Computed values

When amorphous Pb0.5Nb0.27Hf0.23O1.64 is calculated with r2SCAN meta-GGA (remark: a learned potential made the glass), the εs is 20.8.
When amorphous Ge0.4Se0.34As0.26 is calculated with r2SCAN meta-GGA (remark: a learned potential made the glass), the εs is 18.6.
When amorphous hafnium zirconium oxide (Zr/(Hf+Zr) = 0.19) is calculated with r2SCAN meta-GGA (remark: a learned potential made the glass), the εs is 20.5.
We ran r2SCAN meta-GGA on amorphous Nb0.57Zr0.31Ta0.12O2.34 (remark: a learned potential made the glass) and found that its εs is 20.6.